Calculations on the (100) facet of NiTa8 [#139] (9.5 Å slab) with EAM (force field) yield a surface energy per unit area of 2.40 J m⁻². With r²SCAN, we obtain for neutral V_Sb in Ga2Au2Sb [#194] (30-atom simulation cell) an average outward displacement of the defect's nearest neighbors of 0.040 Å and a maximum change in position of a host atom of 0.174 Å. With MACE-MPA-0 (machine-learned potential), we obtain for MnBaN3 [#63] (remark: doubtful: the cell is unstable against strain in DFT) an arithmetic mean of the Voigt and Reuss shear moduli of 29.38 GPa, a Young's modulus E in the Hill approximation of 77.73 GPa, a Hill-averaged Poisson ratio of 0.323, a polycrystalline longitudinal sound velocity of 4.719 km s⁻¹, a transverse sound velocity vt of the polycrystalline aggregate of 2.414 km s⁻¹ and an elastic Debye temperature θD of 323.4 K. With PET-OMAD-S (machine-learned potential), we obtain for Sn2Cd6TeSSe6 [Amm2] a volume per atom of 23.4 Å³/atom. Calculations on the (10-10) facet of SnPdLa [#189] (13.1 Å slab) with HISS (remark: doubtful: it includes the strain energy of another functional's geometry) yield a surface energy per unit area of 1.14 J m⁻². Calculations on CrMg5Si6O18 [#46] (large pair separation) with LDA+U yield a total magnetization of the cell of 8 Bohr magnetons and a maximum local spin moment of 3.681 Bohr magnetons. With PET-OMat-S+D3(BJ) (machine-learned potential), we obtain for Mg2ZnAl3Sb3Te3 [Cm] a transverse sound velocity vt of the polycrystalline aggregate of 2.199 km s⁻¹ and an elastic Debye temperature θD of 235.0 K. With HSE, we obtain for the (010) facet of Zn4Ba3Ge2 [#12] (6.6 Å slab) a vacuum work function of 2.92 eV. With GGA-PBEsol, we obtain for Re substituting for Bi in Bi2O2Se [I4/mmm] (1 in 18) a total magnetization of the cell of 1.926 Bohr magnetons. With r²SCAN, we obtain for C_N in InZr2N [#11] (substitution level 1/8) a N(E) within ~0.4 eV of EF of 0.493 states/eV per atom. With HSE, we obtain for AlNbCN [P3m1] a N(E) within ~0.4 eV of EF of 0.380 states/eV per atom. With MS1, we obtain for Ag_Fe in L12 PtFe3 (substitution level 1/24) a N(E) within ~0.4 eV of EF of 0.829 states/eV per atom, a spin polarization near the Fermi level of -58.47 % and a maximum local spin moment of 2.984 Bohr magnetons. Calculations on Sr2SbAsO6 [#12] with GGA-PBEsol (remark: doubtful) yield a harmonic average of the effective mass of holes over crystal directions of 0.839 m_e. With HSE, we obtain for the (010) facet of Ga6Ag5Mg [#12] (4.4 Å slab) a vacuum work function of 4.57 eV. With PBEsol+DMFT, we obtain for Zr_Hf in Mn2TaHf [#123] (substitution level 1/8) a maximum long-time d-shell magnetic moment in the paramagnetic phase of 0.294 Bohr magnetons and a largest instantaneous d-electron local moment of 1.853 Bohr magnetons. Calculations on a sheet of SnO2 [#164] (layer count 1) with r²SCAN yield an electron affinity of 5.38 eV. When SnO2 (phase not stated) is measured, the electron affinity is 4.3 eV (conduction band minimum relative to vacuum).